Simulation summary

[r2SCAN+rVV10] C4H12N6 (P2_1/c, monoclinic): hole mass along the b-axis = 1.4 m_0, a-axis hole mass m_h,a = 4.8 m_0
[r2SCAN+rVV10] C16H26Cl4N2O8Pt (P-1): a-axis hole mass m_h,a = 2.0 m_0
[r2SCAN] MgMo3S4 (P-1, triclinic): m* of holes at 16° from the normal to (100) = 1.3 m_0, valence-band hole effective mass at an angle of 16° to c = 1.9 m_0, hole effective mass at 26° from the b axis = 2.7 m_0
[r2SCAN+rVV10] KCuPuTe3 (Cmcm, orthorhombic): hole mass parallel to the c-axis = 1.4 m_0, a-axis hole mass m_h,a = 1.7 m_0